Calculations on an O atom (bonded to 2 Ga and 2 Zn at 1.88 to 2.26 Å) in InGaZnO<sub>4</sub> in a low-density amorphous state at 5.53 g/cm³ (undefected host, quenched structure no. 8) with r2SCAN with semicore states (remark: such values missed their lab check; a learned potential made the glass; the sign means little, as η is near 1) yield a ¹⁷O QCC (C_Q) of -2.64 MHz.